## SrPdS₂O (Cmcm)
DFT (r2SCAN) results
ρ_calc: 4.864 g/cc
avg. NN distance r_NN: 2.241 Å
lattice constant a: 5.151 Å
unit-cell edge length b: 12.04 Å
unit cell dimension c: 6.036 Å
avg. NN distance at the Pd site (2 neighbors): 2.012 Å

## Ti₂Ta₅ (R3̄m)
DFT (r2SCAN) results
ρ_calc: 13.33 g/cc
avg. NN distance r_NN: 2.817 Å
lattice constant a: 4.651 Å
unit cell dimension c: 19.95 Å
mean distance between the Ta site and its first-shell neighbors: 2.988 Å

## Fe6O (P-31m)
DFT (r2SCAN) results
ρ_calc: 7.204 g/cc
avg. NN distance r_NN: 1.989 Å
lattice constant a: 4.574 Å
unit cell dimension c: 4.466 Å
mean distance between the Fe site and its first-shell neighbors: 1.989 Å

## simple cubic Sn
DFT (r2SCAN) results
ρ_calc: 6.885 g/cc
avg. NN distance r_NN: 3.059 Å
lattice constant a: 3.059 Å
avg. NN distance at the Sn site (6 neighbors): 3.059 Å
measured: Sn (white tin (β, body-centred tetragonal), I41/amd): density 7.3 g/cm³